Simulation summary

[r2SCAN] ZrTi3B2 in P1, ordered, space group P1, 41% unlike pairs: E_form = -0.51 eV atom⁻¹